Computed values

Calculations on CuScSTe [C2/m, no. 12] with SevenNet-l3i5+D3(BJ) (machine-learned potential) yield a formation enthalpy of -1.08 eV atom⁻¹. Calculations on ZrAgCu4 [F-43m] with PBEsol yield a formation enthalpy of -0.18 eV atom⁻¹. With TPSS, we obtain for ZnAgZr2 [P4/mmm, no. 123] a D(E) averaged from about 0.2 eV below to about 0.2 eV above EF of 0.912 states/eV per atom and a Fermi-surface average of vF of 3.375 10⁵ m/s. With SevenNet-0 (machine-learned potential), we obtain for CuAgF6 [R-3, no. 148] ((11-20) biaxial strain, ε = +2.4%) a volume of 15.2 Å³ per atom. With MACE-MPA-0 (machine-learned potential), we obtain for IrBaO2 [Cmcm, no. 63] a formation enthalpy of -1.62 eV atom⁻¹. Calculations on GaZn2CaSi [I-4m2, no. 119] with r2SCAN yield a phonon resistivity ρph perpendicular to c at T = 300 K of 11.17 uOhm cm, a ρph(300 K) along c of 83.11 uOhm cm, a λ of 0.403 and an electron mean free path at 300 K of 11.18 nm. Calculations on Ge2S3 [R-3m, no. 166] with HSE06 yield a theoretical bandgap energy of 0.00 eV. Calculations on Hg3Cd2Te5 [R3m, no. 160] with PBEsol yield a bulk modulus of 42 GPa. Calculations on Ta3VRh4 [I4/mmm] with HSE12s yield a volume of 14.9 Å³ per atom. With PBEsol, we obtain for Zn2Pd3CdMg2 [Immm, no. 71] a bulk modulus of 113 GPa. With PBEsol, we obtain for Ge4SSe2Te [C2/m, no. 12] a theoretical bandgap energy of 0.00 eV. With SCAN0, we obtain for AlNbO4 (aluminium niobate) [P2/c, no. 13] (+2% biaxial strain parallel to (100), zero out-of-plane strain) a theoretical bandgap energy of 5.71 eV. With HSE06+BSE, we obtain for TlScGeF6 [P312, no. 149] an EB of the lowest-lying direct exciton of 1.465 eV, a spectral position of the lowest-energy bright exciton of 4.193 eV and a RI at 589 nm (incl. excitons) of 1.824. Calculations on LiCuHfBr6 [R3] (+2.25% shear strain between [1-100] and [0001]) with PET-OMat-S+D3(BJ) (machine-learned potential) yield an elastic strain energy of 0.254 meV atom⁻¹ and a shearing stress of 0.138 GPa. Calculations on Bi2EuNa3S6 [C2/m, no. 12] with r2SCAN yield a volume of 23.9 Å³ per atom. Calculations on PdErSb [F-43m, no. 216] with PBEsol yield a formation enthalpy of -1.05 eV atom⁻¹.